1. reaction NiCp(NO)* → Ni(Cp)* + NO* on Al/Ni-terminated NiAl(110) precovered with 3.0 (Cp) per nm², 1.64 nm² surface supercell: rev-vdW-DF2 stretched Ni-N bond length in the TS geometry (bond breaking) 2.79 angstrom, TS imaginary mode frequency with a frozen slab (absolute value) 82 1/cm, net Bader charge on the adsorbate in the activated complex -2.16 e, ZPE(TS) − ZPE(reactant state) -0.04 eV
2. rhodium at the Σ3 (110) twist boundary in body-centered cubic molybdenum, one solute per 0.84 nm² of boundary area: r2SCAN (remark: only its sign was checked against measurements) change in ideal work of separation per segregant atom, Rice-Wang thermodynamic model, segregant remaining at its as-fractured site (negative if embrittling) -0.42 eV, change in the Griffith work of interfacial separation due to the solute (solute left at the site where cleavage finds it) -0.08 J/m2
3. 2H-MoTe2:Ti (P63/mmc, [Ti] = 5.4×10²⁰ cm⁻³, 4.17% of Mo sites), bulk vdW solid, neutral dopant array, undoped-host lattice parameters from r2SCAN+rVV10, site point group mm2, SOC off: r2SCAN on r2SCAN+rVV10 geometries (remark: not checked against measurements; another form is close in energy, and other methods may prefer it; its carriers are neither clearly free nor bound) theoretical minimum filled-to-empty band gap E_gap of the doped material across the Brillouin-zone sampling points 0.150 eV
4. 0.25 ML O(hcp)/Ru(0001)-(2×2), N atom (in C8H20N2Si; bonded to H, C and Si) of reacted SiH2(NHtBu)2 (split into C8H20N2Si (on O and Ru) and 2 × H (on Ru)), adsorption density 0.57 nm⁻²: RPBE ΔSCF on r2SCAN+rVV10 geometries (remark: not checked against measurements; other products may be lower) core-level N 1s binding-energy shift (relative to N bonded to H, C and Si in gaseous SiH2(NHtBu)2, after adding the adsorbate-free surface's work function) -0.79 eV
5. interstitial O at the interface between SiO2 and Si0.75Ge0.25(001) strained to the Si lattice, 3.7 Å into the amorphous SiO2 from interface 2, bonded to 1 O + 1 Si at charge 0, bonded to 2 Si at charge -2, Fermi level at the VBM of Si0.75Ge0.25, against O2 molecules: r2SCAN (remark: one site in one model; the defect moves or rebonds away from this site; not checked against measurements) E^f (q = -2) 1.18 eV
6. t-Hf0.5Zr0.5O2:Sr (P42/nmc) with 6.25% Sr on the cation sublattice and 3.12% charge-compensating V_O on the O sublattice, epitaxially strained to the (001) plane of the polar phase at 0% biaxial strain, in its own lowest-energy orientation, single Hf15Zr15Sr2O62 SQS: r2SCAN+rVV10 (remark: this method missed its lab check; the tetragonal cell is distorted, and is tetragonal only on average) total energy difference with respect to the Pca2_1 ferroelectric film -5.5 meV per formula unit
7. BN in F-43m, vanadium (V, which isn't a vacancy) on B's site, charge +2, atom: N with 3 B at 1.59 Å and 1 V at 1.75 Å, 1.7 Å from the defect: r2SCAN N Bader charge q (ground state) -1.81 e, shift in the QTAIM atomic charge of N from its value in the defect-free crystal 0.38 e
8. O vacancy with 2 N in place of 2 O beside it near the interface of amorphous Al2O3 on ZnO(11-20), 0.5 angstroms inside the Al2O3 (amorphous) from interface 1: HISS (remark: one site in one model; the glass itself may hold the carrier; a nearby site is lower; a lower state of another sort isn't counted; the same calculation in HSE06 missed its lab check) Fermi level position above the ZnO VBM where the stable charge state changes between +2 and +1 0.72 eV
9. HfSiO4 in I41/amd, Ti on Hf's site next to a vacancy of Si, in its lowest form at each charge: r2SCAN (remark: not checked against measurements) (-/3-) defect level above the top of the valence band 1.93 eV, rate of change with pressure of ET − EV for the (-1/-3) level 14 meV/GPa, pressure coefficient of the depth of the (-1/-3) charge transition level below the conduction band edge 11 meV/GPa
10. gaseous Pd(OH)(dmap), name: (1-dimethylamino-2-propoxo)(hydroxo)palladium: B2GP-PLYP-D3(BJ)//ωB97X-D3(BJ) (remark: not checked against measurements; the ion is at best metastable) IE_ad 7.60 eV
11. initially bare cubic TaN(100), after replacing 2.6 N per nm² by 2 O each, 0.77 nm² cell: rev-vdW-DF2//r2SCAN+rVV10 (remark: a rebuilt layer, which a real surface needn't reach; r2SCAN+rVV10's magnetism here may be an artefact; the starting surface has a lower form) electron work function 4.68 eV, work function change relative to the unmodified surface 1.16 eV
12. an SnS-type monolayer of PbGeSSe (Ge and Se above, Pb and S below), relaxed from a polar start: r2SCAN (remark: not checked against measurements) theoretical E_gap 1.40 eV
13. gaseous AsMe2(NiPr2), name: (diisopropylamino)dimethylarsine: ωB97M-V//ωB97X-D3(BJ) N 2p component of the MO emptied upon vertical ionization 71 %, C 2p component of the MO emptied upon vertical ionization 20 %, C 2s component of the MO emptied upon vertical ionization 4 %, r.m.s. radius of the orbital that loses an electron on vertical ionisation 1.7 angstrom
14. amorphous In-Ga-Zn oxide (In:Ga:Zn = 3:1:2), nearest metal to an H on metal at interstitial H (charge -1): LAK ΔSCF on r2SCAN geometries (remark: not checked against measurements; a learned potential made the glass; without the cell's charged background, about 0.2 eV higher per unit of positive charge; some sites aren't minima in HSE06; some sites include a lasting rearrangement of the glass; most sites probably have a lower form) mean core-level binding-energy shift ΔEB of Zn 2p (6 sites bonded to 3 O and 1 H, zero at the Zn average of the defect-free film) -0.01 eV, mean core-level binding-energy shift ΔEB of Zn 2p (7 sites bonded to 4 O and 1 H, zero at the Zn average of the defect-free film) 0.09 eV
15. a-InGaO (In:Ga = 1:2), O atom (bonded to 1 In and 2 Ga at 1.83 to 2.16 Å) (the lower in coupling of 2 such), sample 6, generated by quenching, no defect introduced: r2SCAN (remark: such values missed their lab check; a learned potential made the glass; the sign means little, as η is near 1) ¹⁷O C_Q 3.65 MHz, electric field gradient asymmetry parameter 0.97
16. bare (001) surface of monoclinic HfO2, C atom (in C4F4; bonded to F and C, and to O of the surface) of reacted hexafluorobutadiene (split into C4F4 (on Hf and O) and 2 × F (on Hf)), adsorption density 0.95 nm⁻²: PBEsol ΔSCF on r2SCAN+rVV10 geometries (remark: its lab check passed, but had no case like this; the surface is metastable, as it has a lower form; other products may be lower; less sure, as electrons probably drifted into a level that the hole pulls down) C 1s binding energy (referenced to the vacuum level of the adsorbate-free surface, calibrated to one measured line) 295.43 eV
17. amorphous In-Ga oxide (In:Ga = 1:5), O atom (bonded to 3 Ga; 3.33 Å from the defect) at an O vacancy holding one H (charge +1; as H on metal; the missing O was bonded to 3 Ga; nearest metals Ga at 1.8 Å, Ga at 1.9 Å, Ga at 2.2 Å, Ga at 3.6 Å and Ga at 3.8 Å): HSE06 on r2SCAN geometries (remark: such values missed their lab check; a learned potential made the glass) ¹⁷O C_Q 6.01 MHz
18. clean (0001)-oriented α-Al2O3 surface, C atom (bonded to H, C and 2 Co, and to Al of the surface) of intact adsorbed dicobalt hexacarbonyl tert-butylacetylene, adsorption density 0.73 nm⁻²: PBEsol ΔSCF on r2SCAN+rVV10 geometries (remark: its lab check passed, but had no case like this; a bond of the surface opens) C 1s binding energy (referenced to the vacuum level of the adsorbate-free surface, calibrated to one measured line) 290.38 eV
19. 2H-aluminium nitride, Re-for-Al substitution, charge +3, spin 1/2, about Cs symmetry, nucleus: Al with 4 N at 1.85 to 2.01 Å, 3.22 Å from the atom with the most spin, mean of 2 alike: PBEsol on HSE06 geometries (remark: the isotropic part lacks core polarization) ²⁷Al Fermi contact coupling A_iso 8.61 MHz, axial part b of the aluminum-27 hyperfine interaction (A∥ = A_iso + 2b) 1.23 MHz
20. amorphous In-Zn oxide (In:Zn = 1:1), In atom (bonded to 5 O; 3.18 Å from the defect) at interstitial H (charge +1; as a hydroxyl; nearest metals Zn at 2.5 Å, Zn at 2.6 Å, Zn at 2.6 Å, In at 2.6 Å and In at 2.8 Å): r2SCAN (remark: such values missed their lab check, which had only other elements; a learned potential made the glass) ¹¹⁵In nuclear quadrupole coupling constant (C_Q) -142 MHz, electric field gradient asymmetry parameter 0.85
21. C in Fd-3m, Mn on C's site, charge +1, spin 1, about C3v symmetry, nucleus: C with 4 C at 1.54 to 1.55 Å, 2.97 Å from the atom with the most spin, mean of 12 alike: r2SCAN on HSE06 geometries (remark: in a test radical the isotropic part was over 25% off the all-electron value) carbon-13 contact hyperfine coupling -1.20 MHz, dipolar ¹³C hyperfine coupling constant T (A∥ = a_iso + 2T) 0.83 MHz
22. 4-cation-layer brookite TiO2(210) slab in vacuum, orientation given for a 9.2 × 5.4 × 5.1 Å bulk cell, each surface carrying 7 adsorbed H2O per 73 Å²: one-shot HSE06 on r2SCAN+rVV10 orbitals and geometries (remark: the same calculation in r2SCAN+rVV10 missed its lab check) surface formation energy (mean of both faces, relative to the crystal and free H2O at 0 K) -0.46 J/m2, integral adsorption energy per H2O, starting from the uncovered film (negative for exothermic uptake) -0.795 eV
23. [Ce(C4H5O6)(H2O)6]³⁺(aq), dodecahedral, singlet, ligand bound by 1 alcohol O and 1 carboxyl O, protonated at alcohol O and carboxyl O ×2; ligand, in any protonation state: L-tartrate: ωB97M-V/SMD//B3LYP-D4 with no outer waters E_HOMO -10.792 eV, E(LUMO) (may correspond to a diffuse state) -2.541 eV, Gibbs energy of solvation in a continuum solvent -1732.4 kJ/mol, molecular dipole moment referenced to the center of mass 15.24 D
24. chlorine substituting for oxygen in amorphous indium gallium zinc oxide (In:Ga:Zn = 4:2:3), on a threefold-coordinated O site with In neighbors at 2.05, 2.10 and 2.11 Å in the pristine host: HSE06 (relaxed in HSE06) (remark: a learned potential made the glass; not checked against measurements; one site in one model; includes a lasting rearrangement of the glass) Fermi level, counted upwards from the conduction band minimum, at which the ion takes two electrons and parts into a neutral O vacancy and a distant ion (charge +1) 0.58 eV